DFT results

r2SCAN meta-GGA predicts that an O vacancy with 2 N in place of 2 O beside it near the interface of amorphous HfO2 on amorphous SiO2 (1.2 Å into the amorphous HfO2 from interface 1) (remark: one site in one model; a metastable level in HSE06; a nearby site is lower; a lower state of another sort isn't counted; the same calculation in HSE06 missed its lab check) has a transition level above valence band of amorphous HfO2 (+1/0) of 0.91 eV.